DFT results

compound & theory & nearest surface Mo distance from adsorbate B [Å] & B–B bond length in the adsorbate [Å] \\
\hline
B2/Mo(321) adsorption system & rev-vdW-DF2 & 2.17 & 1.75 \\